the reaction CHCHC* → C2H2* + C* on Ni/Si-terminated NiSi(111) was studied in optB88-vdW//rev-vdW-DF2 (remark: not checked against measurements; the surface itself rearranges), where its reaction energy E<sub>rxn</sub>, non-interacting separate adsorbates equals 0.31 eV.
the reaction CNH* → CN* + H* on Si-terminated ZrSi2(021) (axes c < a < b) was studied in optB88-vdW//rev-vdW-DF2 (remark: the same calculation in rev-vdW-DF2 missed its lab check), where its energy barrier for the surface reaction from the adsorbed initial state equals 0.76 eV.
erbium-doped Hf<sub>0.5</sub>Zr<sub>0.5</sub>O<sub>2</sub> in the polar Pca2_1 phase, Er on 6.25% of cation sites with compensating V_O on 1.56% of O sites ((001)-oriented film at 0% biaxial strain, single Hf<sub>15</sub>Zr<sub>15</sub>Er<sub>2</sub>O<sub>63</sub> special quasirandom structure) was studied in r2SCAN+rVV10 (remark: not checked against measurements), where its unit-cell parameter a equals 5.261 Å, its unit-cell edge b equals 5.054 Å and its lattice parameter c equals 5.090 Å.
Within ωB97M-V//ωB97X-D3(BJ), the gas-phase dissociation ZnMe2(PH3)⁺ → ZnMe2 + PH3⁺ (remark: not checked against measurements) is found to have a ΔE of dissociation at 0 K of 1.85 eV.
interstitial F in amorphous In-Ga-Zn oxide (In:Ga:Zn = 5:1:3) (charge -1, as a fluoride ion, with F bonded to Zn at 2.02 Å, In at 2.33 Å, In at 2.38 Å) was studied in r2SCAN (remark: a learned potential made the glass), where its ω<sub>max</sub> of the defect (harmonic, host fixed) equals 367 cm^-1 and its Bader effective charge of that F equals -0.81 e.
Within CCSD(T)//ωB97X-D3(BJ), the gas-phase dissociative ionization e⁻ + Li(Me-amd) → Li⁺ + Me-amd + 2 e⁻ (Me-amd: N,N'-dimethylacetamidinato) (remark: not checked against measurements) is found to have a reaction threshold energy from thermochemistry at 0 K of 9.23 eV.
An In atom (bonded to 6 O; 3.52 Å from the defect) at an O vacancy holding one H (charge -1; as H on metal; the missing O was bonded to 1 Ga and 3 Zn; nearest metals Zn at 1.7 Å, Zn at 1.8 Å, Zn at 2.3 Å, Ga at 2.8 Å and In at 3.5 Å) in a-InGaZnO (In:Ga:Zn = 1:2:1) was studied in HSE06 on r2SCAN geometries (remark: such values missed their lab check, which had only other elements; a learned potential made the glass; metals trap two of the electrons, and in HSE06 such forms are almost never as stable as charge +1), where its ¹¹⁵In nuclear quadrupole coupling constant (C_Q) equals 147 MHz.
Within r2SCAN+rVV10, W(NtBu)2(NMe2)2 adsorbed on bare Ir(111) (molecular adsorption, coverage 0.63 nm⁻²) is found to have a deformation energy of the surface of 0.63 eV, a ΔE<sub>def</sub> of the adsorbate of 3.69 eV, an interaction energy of adsorbate and substrate frozen in their adsorbed geometries of -8.20 eV and a nonlocal correlation contribution to the adsorption energy (dispersion) of -1.77 eV.
an adlayer of AlF on Mo(321) (1.11 nm² cell) was studied in r2SCAN+rVV10//rev-vdW-DF2 (remark: not checked against measurements; lies above a mixture of thinner and denser layers in rev-vdW-DF2), where its integral adsorption energy per adsorbate at 3.6 nm⁻² (negative if bound) equals -3.76 eV, its integral adsorption energy per adsorbate at 7.2 nm⁻² (negative if bound) equals -3.69 eV, its integral adsorption energy per adsorbate at 9.0 nm⁻² (negative if bound) equals -3.71 eV and its integral adsorption energy per adsorbate at 11.7 nm⁻² (negative if bound) equals -3.67 eV.
the monocation [Ni(C<sub>7</sub>H<sub>5</sub>O<sub>2</sub>)(H<sub>2</sub>O)<sub>5</sub>]⁺ in water solution (octahedral, triplet, ligand bound by 1 carboxyl O; ligand, in any protonation state: benzoate) was studied in B3LYP-D4/C-PCM with no outer waters, where its max. harmonic vib. freq. equals 3825 cm^-1.
the gas-phase reaction Mo(cod)(CO)4 → Mo(cod)(CO)3 + CO (cod: 1,5-cyclooctadiene) was studied in a collision-limit estimate on ωB97M-V//PBE0-D3(BJ) (remark: not checked against measurements), where its common logarithm of an upper bound on the high-pressure-limit rate constant in s⁻¹ at 200 °C equals 2.1, its common logarithm of an upper bound on the high-pressure-limit rate constant in s⁻¹ at 300 °C equals 4.9 and its common logarithm of an upper bound on the high-pressure-limit rate constant in s⁻¹ at 400 °C equals 6.9.
Within LDA on r2SCAN+rVV10 geometries, a slab model of the orthorhombic Pbcn HfO<sub>2</sub> (110) surface (free-standing, 4 cation layers) (H<sub>2</sub>O adsorbed on both surfaces at 2 per 39 Å² each, indexed to lattice parameters 4.9, 5.7 and 5.2 Å) (remark: not checked against measurements) is found to have a relative energy ΔE taking the bulk m-phase (P21/c) and isolated H<sub>2</sub>O at 0 K as zero of 128.5 meV per cation and a bulk energy difference ΔE, parent phase minus monoclinic (P21/c) phase of 184.9 meV per cation.
the splitting of surface-bound CH<sub>2</sub>NH<sub>2</sub> into surface-bound CH<sub>2</sub> and NH<sub>2</sub> on the Si-terminated (210) face of TiSi (b shortest, a longest) was studied in harmonic transition-state theory on optB88-vdW//rev-vdW-DF2 (remark: the same calculation in rev-vdW-DF2 missed its lab check on barriers), where its log10 k<sub>fwd</sub> (s⁻¹) at 200 °C equals 4.2, its log10 k<sub>fwd</sub> (s⁻¹) at 300 °C equals 5.8, its log10 k<sub>fwd</sub> (s⁻¹) at 400 °C equals 7.0 and its log10 of the backward rate constant in site⁻¹ s⁻¹ at 300 °C and unit coverages equals -0.5.
Within r2SCAN+rVV10, lone copper atom on a free-standing one-layer 1H-MoSe<sub>2</sub> membrane with one vacant Se column (two Se atoms missing) (remark: this method missed its lab check) is found to have a binding energy at the global-minimum site with respect to the free atom, positive if bound of 3.11 eV, a ΔE<sub>TS</sub> for atom permeation, referenced to the gas-phase atom of -1.10 eV, a formation energy at the most stable site, referenced to bulk Cu of 1.03 eV, a saddle-point energy for Cu permeation through the sheet, relative to bulk Cu of 3.03 eV, an energy relative to an adatom on the pristine sheet at its deepest site of -1.49 eV and a saddle-point energy for permeation through the sheet, relative to an adatom on the pristine sheet of 0.52 eV.
The reaction O-HfI3* + H2S → O-HfI2(SH)* + HI (co-reactant's ligand exchange; following O-H* + HfI4 → O-HfI3* + HI; the grafted Hf is bonded to one O and one OH of the surface) on α-cristobalite SiO<sub>2</sub>(101) surface with a single-silanol density of 4.9 nm⁻² (surface supercell of 1.63 nm²) was studied in transition-state theory on r2SCAN+rVV10 (remark: this method missed its lab check on barriers; the products lie above the transition state), where its lg(k/s⁻¹), adsorbed state → TS, at 300 °C equals 3.9 and its lg(k/s⁻¹), adsorbed state → TS, at 400 °C equals 5.0.
Within LC-ωPBE-D3(BJ)/SMD//B3LYP-D4, aqueous-phase Si–H scission by HF<sub>2</sub>⁻ in the SiH(SiH<sub>3</sub>)<sub>2</sub>-H cluster model of Si (2 extra explicit H2O, [etchant] = 1 M, associative pathway) (remark: this method missed its lab check) is found to have a Gibbs free energy barrier at 25 °C (largest rise from the reactants or any preceding minimum) of 82.5 kJ mol⁻¹ and a log10 of the pseudo-first-order Eyring rate constant per bond in s⁻¹ at 25 °C and 1 mol/L etchant of -1.7.
An oxygen interstitial in alpha-GaN (charge -1, spin 1/2, about Cs symmetry, nucleus: Ga with 4 N at 1.83 to 1.97 Å, 1.83 Å from the atom with the most spin) was studied in r2SCAN on HSE06 geometries (remark: this charge is never the stable one; the isotropic part lacks core polarization; in a test radical the isotropic part was over 25% off the all-electron value), where its ⁶⁹Ga isotropic hyperfine coupling equals -92.7 MHz and its anisotropic part (A∥ − a<sub>iso</sub>)/2 of the ⁶⁹Ga hyperfine interaction equals 3.42 MHz.
substitutional Mo on the Pt site in freestanding 1T-PtSe<sub>2</sub> monolayer was studied in HSE06 (remark: such sites, shapes and spins missed their lab check), where its M<sub>tot</sub> (spin only, q = -1) equals 3 μB, its nearest-neighbor Mo–Se distance in charge state -1 equals 2.61 Å and its net atomic charge of Mo from Bader analysis, charge state -1 equals 1.25 e.
the gas-phase reaction AlHMe2 + HF → AlHMeF + CH4 was studied in CCSD(T)//PBE0-D3(BJ), where its ΔH(298 K) of reaction equals -195.2 kJ mol⁻¹.
Within ωB97X-D3(BJ), gaseous N2H4 (name: hydrazine) is found to have a distance between bonded nitrogen and hydrogen atoms of 1.015 Å and an interatomic distance d(N-N) of 1.426 Å.
Within B3LYP-D4/C-PCM, the second intermediate in the aqueous cleavage of the Si-N bond of Si(NHSiH3)2(NH2)-NHSiH3 (a cluster model of silicon nitride) by acid hydrolysis with H3O⁺ (3 further explicit waters, etchant at 1 mol/L, associative path; at this point: adduct) is found to have a Si–N distance to the leaving group of 1.800 Å, a new Si–O bond length of 1.725 Å and a ∠(new ligand–central atom–leaving group) of 93 deg.
a free-standing (110)-cut membrane of rutile-structured TiO<sub>2</sub> (P42/mnm) comprising 4 cationic layers (2×1 lateral supercell (A = 38 Å²), top and bottom surfaces each carrying 1 H<sub>2</sub>O) was studied in one-shot HSE06 on r2SCAN+rVV10 orbitals and geometries (remark: this method missed its lab check; sensitive to the arrangement of H; the k-mesh can miss a band edge), where its ionization energy from the bulk VBM averaged over both surfaces equals 7.03 eV.
Within ωB97X-D3(BJ), the gas-phase oxidative-addition pathway from Ru(CO)<sub>4</sub> + H<sub>2</sub> to RuH<sub>2</sub>(CO)<sub>4</sub> is found to have a q(Ru) (Hirshfeld, reactant 1) of 0.13 e, an interatomic distance of the second reactant's H–H bond involved in the reaction of 0.76 Å and a bond order (Mayer) of the second reactant's H-H bond involved in the reaction of 1.00.
The reaction [C5H7O2]* + Hf(NMe2)4 → NMe2* + [C5H7O2]Hf(NMe2)3* (Hf(NMe2)4 = tetrakis(dimethylamido)hafnium) at a full inhibitor layer of acetylacetone (enol) (bound by Hacac → C5H7O2* + ½ H2; 3.4 per nm²), less one molecule per cell, on clean TiN(100) (lateral cell area 1.78 nm², under 10 Pa of gas) was studied in transition-state theory on r2SCAN+rVV10 (remark: not checked against measurements; other bonds change too; with estimated vibrations), where its log10(k_−1/s⁻¹) for the reverse step at 250 °C equals 2.2.